When lanthanum and molybdenum co-doped Hf0.5Zr0.5O2, monoclinic P21/c polymorph, 12.5% and 6.25% of cation sites respectively (stress-free, one quasi-random Hf13Zr13La4Mo2O64 cell) is calculated with DFT-PBEsol (remark: not checked against measurements; the monoclinic phase is strongly distorted), the ΔE relative to the polar Pca2_1 phase is -26.3 meV per formula unit.